First-principles data

Formula  Symmetry  Case  Method  Result
NaBaSF  P4/nmm  +3.6% uniaxial strain along [001]  PBEsol  computed band gap 3.16 eV
BaCa₂PSb  #99  -  LDA  computed band gap 1.46 eV
ZrTi₂Se₆  #148  -  HSE06+D3(BJ)  volume 21.5 Å³/atom
SrIn₅  #191  -  r2SCAN  resistivity from phonons at 300 K (in the basal plane) 30.48 μΩ cm; resistivity from phonons at 300 K (along c) 85.11 μΩ cm; electron-phonon coupling constant λ 1.157; electrons' mean free path at 300 K 3.933 nm